ωB97M-V/SMD//B3LYP-D4 with 12 explicit outer waters predicts that aqueous [TiO(C2H4NO2)2(OH)2]²⁻ (octahedral, singlet, ligand bound by 2 amine N and 1 carboxyl O; ligand, in any protonation state: glycinate) has a total IAO charge of the explicit outer hydration shell of -0.70 e.